LAK on r²SCAN geometries predicts that an O atom (bonded to 1 In, 1 Ga and 1 Zn; 2.38 Å from the defect) at interstitial H (charge +1; as a hydroxyl; nearest metals Ga at 2.3 Å, Zn at 2.6 Å, Zn at 2.9 Å, Zn at 3.6 Å and Zn at 3.6 Å) in low-density a-InGaZnO4 model with ρ = 5.53 g·cm⁻³ (remark: such values missed their lab check; a learned potential made the glass; includes a lasting rearrangement of the glass) has a ¹⁷O NMR quadrupolar coupling parameter C_Q of 4.89 MHz.